Calculated properties

Si on C's site near the interface of nitrided SiO2 on the polar faces of 4H-SiC, 3.1 Å into the 4H-SiC from interface 2, the C face, (000-1), of 4H-SiC against nitrided SiO2, at a site bonded to 4 Si by HSE (remark: one site in one model; this method missed its lab check) -> U_eff (q = -1) -0.58 eV
oxygen vacancy near the a-HfO₂/a-In₂O₃ interface, 5.4 Å into the amorphous HfO2 from interface 1, at a site bonded to 2 Hf by r²SCAN (remark: one site in one model; a nearby site is lower; a lower state of another sort isn't counted; not converged with the cell's size; a lower structure may be missing; the same calculation in HSE06 missed its lab check) -> U_eff (q = +1) -0.68 eV
interstitial O near the interface of amorphous Al2O3 on amorphous In3GaZn2O8, 2.7 Å into the amorphous In3GaZn2O8 from interface 1, bonded to 1 In + 1 O + 1 Zn at charge +1, bonded to 2 Ga + 1 In at charge -2 by r²SCAN (remark: one site in one model; the defect moves or rebonds away from this site; not converged with the cell's size; the same calculation in HSE06 missed its lab check) -> U_eff (q = -1) -0.75 eV